Simulation summary

| Compound | Space group | Method | V_zz(Pt) [×10²¹ V/m²] | EFG asymmetry parameter η at the Pt site |
|---|---|---|---|---|
| MoPt2 | Cmcm | r²SCAN | 0.36 | 0.29 |